{"compound": "neutral S atom interacting with a neutral Lu atom in vacuum", "system": "pair energy minus the sum of the isolated-atom energies, lowest state found", "method": "scalar-relativistic ωB97M-V", "remark": "not checked against measurements", "E_int at R = 0.25 Å [eV]": 10557.8, "E_int at R = 0.3 Å [eV]": 6698.2, "E_int at R = 0.35 Å [eV]": 4472.6, "E_int at R = 0.4 Å [eV]": 3102.6, "E_int at R = 0.45 Å [eV]": 2200.8, "E_int at R = 0.5 Å [eV]": 1580.5}